Computed values

TM run on trigonal Ga2Bi2Se5 in #164 finished: average DOS within approximately ±0.2 eV of the Fermi level = 0.200 states/eV per atom